A surface O atom (bonded to H and Si, and to Si of the adsorbate; donating an H bond to O; level with the adsorbate-free surface's top heavy atom) beside intact adsorbed SiF2 on α-cristobalite SiO₂(101) surface with 4.9 single silanol groups per nm² (surface coverage 0.61 nm⁻²) was studied in r2SCAN+rVV10 (remark: at best metastable, as a reacted form is lower), where its bond length O-H equals 0.98 Å, its bond length O-Si equals 1.68 Å, its bond length O-Si (to the adsorbate) equals 2.07 Å and its hydrogen-bond length from H to its acceptor (donated to O) equals 2.24 Å.

A surface O atom (bonded to H and 2 Al; donating an H bond to O; 2.5 Å below the adsorbate-free surface's top heavy atom) beside intact adsorbed SiH2 on amorphous Al2O3 with 7.2 OH per nm² (coverage 0.90 per nm²) was studied in r2SCAN+rVV10 (remark: one small patch, and a learned potential made the glass; the surface is metastable, as it has a lower form; at best metastable, as a reacted form is lower; a bond of the surface opens), where its bond length O-H equals 1.00 Å, its shortest bond length O-Al equals 1.79 Å, its longest bond length O-Al equals 1.80 Å and its hydrogen-bond length from H to its acceptor (donated to O) equals 1.71 Å.

A surface O atom (bonded to H and 2 Hf; donating an H bond to O; 0.7 Å below the surface's top heavy atom; one of 4 alike) of hydroxylated (001) face of monoclinic-phase HfO₂ bearing 7.6 bridging OH groups per square nanometer was studied in r2SCAN+rVV10, where its bond length O-H equals 0.98 Å, its shortest bond length O-Hf equals 2.15 Å, its longest bond length O-Hf equals 2.18 Å and its hydrogen-bond length from H to its acceptor (donated to O) equals 1.97 Å.